orthorhombic zinc germanium dinitride was studied in r2SCAN meta-GGA, where its Ge–N nearest-neighbor distance equals 1.85 angstrom and its Zn–N nearest-neighbor distance equals 2.03 angstrom.
The point defect V$_{\mathrm{Zn}}$ in Cd$_2$MgO$_4$Zn [Imma, #74] was studied in r2SCAN with HSE06 band edges, where its (-1/-2) charge transition level above the VBM equals 0.49 eV and its (-1/-2) charge transition level below the CBM equals 1.44 eV.
A configurationally random alloy of Mn$_3$Ni$_{0.5}$Cu$_{0.5}$N [Pm-3m, #221] was studied in r2SCAN meta-GGA, where its mixing enthalpy equals -7.6 meV atom⁻¹, its solid-solution interaction parameter W equals -0.152 eV per shared site, its net magnetic spin moment μ$_{spin}$ equals 0.00 Bohr magnetons per atom, its volumetric mass density equals 6.71 g/cm3 and its unit-cell volume increase over the Vegard value equals -0.5 %.
Within DD-RSH-CAM, O vacancy in ZrO2 [Pca21] (site 4a at 0.13 0.43 0.36) (remark: further charges may be stable) is found to have a (+2/+1) charge transition level above the VBM of 4.30 eV, a (+2/+1) charge transition level below the CBM of 2.14 eV, a (+1/0) charge transition level above the VBM of 4.74 eV, a (+1/0) charge transition level below the CBM of 1.71 eV, a (0/-2) charge transition level above the VBM of 5.67 eV and a (0/-2) charge transition level below the CBM of 0.78 eV.